Computed values

## step in which adsorbed Al(CH3)2Cl and adsorbed TiI4 react to give adsorbed Al(CH3)2ClI and adsorbed TiI3 on Al-terminated Al3Ti(110)
rev-vdW-DF2 results
remark: this method missed its lab check; an adsorbate has partly split; close to its periodic image, so may depend on the cell's size; only an estimate, as no saddle converged
activation barrier with respect to the separately adsorbed reactants: 0.21 eV

## surface step Mo(CO)6* + O* → Mo(CO)5* + CO2* on the (110) face of molybdenum
optB88-vdW//rev-vdW-DF2 results
remark: the same calculation in rev-vdW-DF2 missed its lab check; a lower path, on which other bonds change too, may exist
activation barrier with respect to the separately adsorbed reactants: 1.68 eV

## reaction Ni(tmeda)Cl2* + BH2* → Ni(tmeda)Cl* + BH2Cl* on Ni(111), tmeda: tetramethylethylenediamine
optB88-vdW//rev-vdW-DF2 results
remark: the same calculation in rev-vdW-DF2 missed its lab check; the path may rise further; the barrier may be far too high, as the path may not begin at the reactant's lowest pose; only an estimate, as no saddle converged
activation barrier with respect to the separately adsorbed reactants: 0.30 eV

## reaction TaF5* + H* → TaF4* + HF* on Al-terminated Al3Ta(110)
rev-vdW-DF2 results
remark: this method missed its lab check; the saddle has no imaginary mode on a rigid slab
activation barrier with respect to the separately adsorbed reactants: 1.60 eV

## the reaction Zr(N(CH3)2)4* + H* → Zr(N(CH3)2)3* + HN(CH3)2* on Si-terminated ZrSi2(021) (axes c < a < b)
r2SCAN+rVV10//rev-vdW-DF2 results
remark: the same calculation in rev-vdW-DF2 missed its lab check; the saddle is only one stage's, and another may be higher; a much lower path may exist; DFT didn't follow the whole path
activation barrier with respect to the separately adsorbed reactants: 1.58 eV

## the reaction Rh(Me-amd)(CO)2* + O* → Rh(CO)2* + CH3NC(CH3)(O)NCH3* on Rh(111), Me-amd: N,N'-dimethylacetamidinate
RPBE//rev-vdW-DF2 results
remark: only an estimate, as no saddle converged
activation barrier with respect to the separately adsorbed reactants: 1.77 eV

## Langmuir–Hinshelwood reaction between Al(CH3CH(CH2)CH3)2* and RhCl(CO)2* yielding Al(CH3CH(CH2)CH3)2Cl* and Rh(CO)2* on the Al/Rh-terminated RhAl(110) slab
RPBE//rev-vdW-DF2 results
activation barrier with respect to the separately adsorbed reactants: 0.48 eV

## reaction NiCp2* + H* → Ni(Cp)* + CpH* on Ni-terminated δ-Ni2Si(100) (axes b < a < c)
rev-vdW-DF2 results
remark: this method missed its lab check; the path may rise further; only an estimate, as no saddle converged
activation barrier with respect to the separately adsorbed reactants: 1.24 eV

## reaction of adsorbed cyclo[C(CH)CHCHCHCH] with adsorbed O to adsorbed cyclo[C(C)CHCHCHCH] and OH on Ru(0001)
r2SCAN+rVV10//rev-vdW-DF2 results
remark: the same calculation in rev-vdW-DF2 missed its lab check
activation barrier with respect to the separately adsorbed reactants: 1.58 eV

## the reaction MoF6* + SiH3* → MoF5* + SiH3F* on Si-terminated hexagonal MoSi2(10-11)
r2SCAN+rVV10//rev-vdW-DF2 results
remark: the same calculation in rev-vdW-DF2 missed its lab check; the surface itself rearranges; only an estimate, as no saddle converged; further bonds break past the saddle
activation barrier with respect to the separately adsorbed reactants: 2.33 eV

## surface step C2H2* + O* → CHC* + OH* on the (111) face of copper
r2SCAN+rVV10//rev-vdW-DF2 results
remark: the same calculation in rev-vdW-DF2 missed its lab check
activation barrier with respect to the separately adsorbed reactants: 1.25 eV

## step in which adsorbed MoO2Br2 and adsorbed SiI3 react to give adsorbed MoO2Br and adsorbed SiBrI3 on Si-terminated Mo3Si(110)
rev-vdW-DF2 results
remark: this method missed its lab check; a much lower path may exist; only an estimate, as no saddle converged
activation barrier with respect to the separately adsorbed reactants: 1.25 eV

## HBr* + O* → OH* + Br* on an Si-terminated Mo5Si3(110) slab
rev-vdW-DF2 results
remark: this method missed its lab check
activation barrier with respect to the separately adsorbed reactants: 0.04 eV

## the reaction Me-amd* + H2O* → HMe-amd* + OH* on Ir(111), HMe-amd: N,N'-dimethylacetamidine, Me-amd: N,N'-dimethylacetamidinate
rev-vdW-DF2 results
remark: this method missed its lab check; the top lies below the separated reactants or products
activation barrier with respect to the separately adsorbed reactants: 0.35 eV

## reaction Ni(dmap)2* + H* → Ni(dmap)* + Hdmap* on Al/Ni-terminated NiAl(110), Hdmap: 1-dimethylamino-2-propanol, dmap: 1-dimethylamino-2-propoxide
optB88-vdW//rev-vdW-DF2 results
remark: the same calculation in rev-vdW-DF2 missed its lab check; a lower path, on which other bonds change too, may exist; only an estimate, as no saddle converged
activation barrier with respect to the separately adsorbed reactants: 0.57 eV

## the reaction Sc(C2H5)Cp2* + H* → ScCp2* + C2H6* on Al/Sc-terminated Al3Sc(111)
optB88-vdW//rev-vdW-DF2 results
remark: the same calculation in rev-vdW-DF2 missed its lab check
activation barrier with respect to the separately adsorbed reactants: 0.98 eV